Calculated properties

amorphous HfO2 with 6.7 OH per nm², tetrakis(dimethylamido)hafnium adsorbed on a full inhibitor layer of trimethoxy(propyl)silane (bound by Si(nPr)(OMe)3 + H* → SiC5H13O2* + CH4O; 2.5 per nm²), less one molecule per cell,, 1.19 nm² cell, gas at 10 Pa by transition-state theory on rev-vdW-DF2//r2SCAN+rVV10 (remark: not checked against measurements; one patch of a glass that a learned potential made; with estimated vibrations) → log₁₀ of the equilibrium fractional surface coverage of the undissociated molecule at 250 °C, reactions excluded -8.5
bare W(110), bis(ethylcyclopentadienyl)ruthenium adsorbed on a full inhibitor layer of butanethiol (bound by BuSH → C4H9* + S* + ½ H2; 2.7 per nm²), less one molecule per cell,, 1.48 nm² cell, gas at 10 Pa by transition-state theory on r2SCAN+rVV10 (remark: not checked against measurements; with estimated vibrations) → log₁₀ of the equilibrium fractional surface coverage of the undissociated molecule at 250 °C, reactions excluded 0.0
a-Si3N4 with 4.3 NH2/nm² and 4.3 NH/nm², tricarbonyl(cycloheptatriene)molybdenum adsorbed on a full inhibitor layer of acetic acid (bound by AcOH + NH2* → C2H3O2* + NH3; 4.3 per nm²), supercell area 1.16 nm², p_gas = 10 Pa by transition-state theory on r2SCAN+rVV10 (remark: not checked against measurements; one patch of a glass that a learned potential made; the slab has a lower form; with estimated vibrations) → log₁₀ of the equilibrium fractional surface coverage of the undissociated molecule at 250 °C, reactions excluded -6.4
clean Ru(0001), trimethylaluminium adsorbed on a full inhibitor layer of acetic acid (bound by AcOH → C2H3O2* + ½ H2; 7.6 per nm²), supercell area 1.57 nm², p_gas = 10 Pa by transition-state theory on rev-vdW-DF2//r2SCAN+rVV10 (remark: not checked against measurements; the inhibitors move aside, over an unknown barrier; with estimated vibrations) → log₁₀ of the equilibrium fractional surface coverage of the undissociated molecule at 250 °C, reactions excluded -7.8
methylated a-SiO2 representing SiOCH, with surface densities of 2.8 nm⁻² for Si-CH3 and 1.4 nm⁻² for OH, bis(cyclopentadienyl)ruthenium adsorbed, supercell area 1.45 nm², p_gas = 10 Pa by transition-state theory on HSE06-D3(BJ)//r2SCAN+rVV10 (remark: not checked against measurements; one patch of a glass that a learned potential made; the slab may have a lower form) → log₁₀ of the equilibrium fractional surface coverage of the undissociated molecule at 250 °C, reactions excluded -5.4
amorphous Al2O3 with 7.2 OH per nm², GaCl3 adsorbed on a full inhibitor layer of (dimethylamino)trimethylsilane (bound by SiMe3(NMe2) + H* → SiC3H9* + C2H7N; 2.7 per nm²), less one molecule per cell,, 1.11 nm² cell, gas at 10 Pa by transition-state theory on optB88-vdW//r2SCAN+rVV10 (remark: not checked against measurements; one patch of a glass that a learned potential made; the slab has a lower form; with estimated vibrations) → log₁₀ of the equilibrium fractional surface coverage of the undissociated molecule at 250 °C, reactions excluded 0.0
clean Cu(111), bis(cyclopentadienyl)ruthenium adsorbed on a full inhibitor layer of acetic acid (bound by AcOH → C2H3O2* + ½ H2; 6.7 per nm²), less one molecule per cell,, supercell area 1.48 nm², p_gas = 10 Pa by transition-state theory on optB88-vdW//r2SCAN+rVV10 (remark: not checked against measurements; with estimated vibrations) → log₁₀ of the equilibrium fractional surface coverage of the undissociated molecule at 250 °C, reactions excluded -6.1
bare TiN(100) slab, tricarbonyl(trimethylenemethane)ruthenium adsorbed on a full inhibitor layer of 1-hexyne (bound by BuCCH → C6H9* + ½ H2; 5.6 per nm²), less one molecule per cell,, supercell area 1.78 nm², p_gas = 10 Pa by transition-state theory on r2SCAN+rVV10 (remark: not checked against measurements; with estimated vibrations) → log₁₀ of the equilibrium fractional surface coverage of the undissociated molecule at 250 °C, reactions excluded -9.1